Q: What does r²SCAN+rVV10 give for BaHfN$_{2}$ [P2$_{1}$/c]?
A: The mean atomic volume is 20 Å³ per atom.